Simulation summary

HSE06 predicts that interstitial K in ScAl7N8 (Cm) (an ordered alloy) (remark: this charge state isn't settled) has a distance from the K atom to its nearest neighbour, N (charge +1) of 2.20 Å and a distance from the K atom to its nearest neighbour, N (charge -1) of 2.33 Å.